amorphous InGaZnO4 (cooled at 270 K/ps), O atom (bonded to 2 In, 1 Ga and 1 Zn; 3.44 Å from the defect) at an O vacancy (charge +2; the missing O was bonded to 1 In and 2 Ga; nearest metals Ga at 1.6 Å, Ga at 2.1 Å, In at 2.3 Å, In at 3.3 Å and Zn at 3.6 Å) / r2SCAN meta-GGA (remark: such values missed their lab check; a learned potential made the glass; includes a lasting rearrangement of the glass) / quadrupole coupling C_Q of ¹⁷O -3.18 MHz / field-gradient asymmetry η 0.66